First-principles data

At the r2SCAN+U+rVV10 level, Cu2VBr6 [No. 15] shows a current spin polarization of 100 %.

According to r²SCAN, Al17O21N3 [No. 1] has a CBM effective mass of 0.40 mₑ.